DFT results

BaSrCa4P4 in No. 12; DFT (LDA) (remark: doubtful: it includes the strain energy of another functional's geometry); enthalpy of mixing ΔH_mix from the P-3m1 end members BaCa2P2 and SrCa2P2 5.899 meV/atom